(100)-oriented Pd₂NpGe₂ surface in #139, 8.2-Å-thick slab by DFT (PBEsol) -> total magnetic moment per atom 0.87 μB/atom
Al₅FeMn₄ in #123 by HSE06 hybrid DFT (remark: doubtful: the cells may be in different spin or electronic states, so their differences needn't come from the stated change) -> total magnetic moment per atom 1.28 μB/atom
(101)-oriented FeMn₂V₃ surface in #123, 10.8-Å-thick slab by r2SCAN meta-GGA (remark: doubtful) -> total magnetic moment per atom 0.25 μB/atom
(100)-oriented dittmarite-type KH₂MnPO₅ surface, 8.5-Å-thick slab by r2SCAN meta-GGA (remark: not the ground state) -> total magnetic moment per atom 0.50 μB/atom
CuNi₂Ru in #160 by DFT (PBEsol) (remark: doubtful) -> total magnetic moment per atom 0.13 μB/atom
(110)-oriented Rh₄MnHf₅ surface in #123, 9.0-Å-thick slab by r2SCAN+rVV10 -> total magnetic moment per atom 0.27 μB/atom
(100)-oriented Mn₃B₄ surface in #71, 5.8-Å-thick slab by DFT (PBEsol) -> total magnetic moment per atom 0.75 μB/atom
NpI₃ in #176 by DFT-LDA (remark: not the ground state) -> total magnetic moment per atom 1.00 μB/atom
ZrRuFeSn in F-43m, (110) surface, 11.1 Å film by r2SCAN+rVV10 -> total magnetic moment per atom 0.54 μB/atom
Ti3Co2 in P4/mmm, (110) surface, 4.2 Å film by r2SCAN+rVV10 (remark: doubtful) -> total magnetic moment per atom 0.07 μB/atom
VHfS₂TeSe, free-standing 2D crystal by DFT (PBEsol) -> total magnetic moment per atom 0.19 μB/atom
Rh₃Ni₃MnTa in #38 by AM05 -> total magnetic moment per atom 0.54 μB/atom
HfZr3VN5 in I4mm by DFT (PBEsol) (remark: not the ground state) -> total magnetic moment per atom 0.14 μB/atom
(100)-oriented Ga₃Co₄Ta surface in #139, 6.1-Å-thick slab by DFT (PBEsol) -> total magnetic moment per atom 0.00 μB/atom
AlCu₂Co₃Ni₆ in #71 by WC -> total magnetic moment per atom 0.60 μB/atom
(11-20)-oriented Al₃Cu₂Co surface in #156, 6.8-Å-thick slab by DFT (PBEsol) -> total magnetic moment per atom 0.13 μB/atom
(10-11)-oriented Sn₄Pt₂Mn surface in #166, 11.1-Å-thick slab by r2SCAN meta-GGA -> total magnetic moment per atom 0.59 μB/atom
(110)-oriented CuNi₃ surface in #123, 3.5-Å-thick slab by DFT (PBEsol) -> total magnetic moment per atom 0.51 μB/atom
Fr2MoOCl5 in I4mm, (100) surface, 7.3 Å film by r2SCAN meta-GGA -> total magnetic moment per atom 0.11 μB/atom
Co₇Nb₂ in #12 by HSE03 -> total magnetic moment per atom 1.23 μB/atom
(101)-oriented ZnCoSrP surface in #129, 3.5-Å-thick slab by r2SCAN meta-GGA -> total magnetic moment per atom 0.16 μB/atom
Ti2VO4 in Fdd2, (100) surface, 4.7 Å film by HSEsol -> total magnetic moment per atom 0.14 μB/atom
(0001)-oriented Ni₃Mn surface in #194, 6.1-Å-thick slab by r2SCAN meta-GGA -> total magnetic moment per atom 1.56 μB/atom
(11-20)-oriented GdBaO₂ surface in #166, 7.1-Å-thick slab by DFT (PBEsol) -> total magnetic moment per atom 1.70 μB/atom